First-principles data

formula, symmetry, method, result
tetragonal TaPd₅Al, P4/mmm, mBEEF, density of states within about 0.4 eV of the Fermi level 0.436 states/eV per atom
tetragonal Pd₆SnTe₂, I4mm, r2SCAN, density of states within about 0.2 eV of the Fermi level 0.401 states/eV per atom